First-principles data

- Ca2RhPt3Sn4 (space group #115): DFT-r2SCAN Ca-3d N(EF) per eV per Ca atom 0.32, Rh-4d N(EF) per eV per Rh atom 0.94, Pt-5d N(EF) per eV per Pt atom 0.27, Sn-5s N(EF) per eV per Sn atom 0.033, Sn-5p N(EF) per eV per Sn atom 0.40
- SrAl2O4 (space group P6122): DFT-r2SCAN Bader volume averaged over Sr sites 17.9 Å^3, Bader volume averaged over Al sites 3.5 Å^3, Bader volume averaged over O sites 17.7 Å^3
- K3CeBi3S8 (space group #166): r2SCAN+rVV10 number of electrons in occupied 3p states per K atom 6.0, potassium 3p band centre (filled states only, valence band top at zero) -12.93 eV, number of electrons in occupied 5d states per Ce atom 2.2, number of electrons in occupied 4f states per Ce atom 1.0, cerium 4f band centre (filled states only, valence band top at zero) -0.68 eV, number of electrons in occupied 6s states per Bi atom 2.0
- CaEuBr4 (space group P2/m): r2SCAN+rVV10 CBM effective mass 0.73 mₑ
- Tl2TeS3 (space group #62): r2SCAN+SOC valence-band spin splitting 0.00 meV, VB spin-splitting coefficient α 0.00 eV Å, conduction band spin-splitting energy 0.00 meV, spin-splitting strength α in the conduction band 0.00 eV Å
- K3AcNp2S6 (space group #12): r2SCAN+rVV10 magnetic moment on the neptunium atom 3.66 μB
- VCl4 (space group #2): r2SCAN+U+rVV10 average Bader charge of V 1.87 e, average Bader charge of Cl -0.47 e
- Zn2In2Sn (space group #10): DFT-r2SCAN average volume per atom 22.5 Å³/atom